SrLaPd2Sb2 (P63/mmc, hexagonal) / r2SCAN+rVV10 / real relative permittivity (n² − k²) at 633 nm: 5.1 / imaginary permittivity ε″ at 633 nm: 14